{"compound": "Y₂IrO₆", "space_group": "#14", "method": "r²SCAN", "SOC-corrected cohesive energy [eV atom⁻¹]": 5.99}